CCCCC adsorbed on Al/Co-terminated CoAl(110); rev-vdW-DF2; shortest C-Co distance (adsorbate C, surface Co): 1.91 Å; shortest C-Al distance (adsorbate C, surface Al): 2.08 Å; length of the longest C-C bond within the adsorbed species: 1.38 Å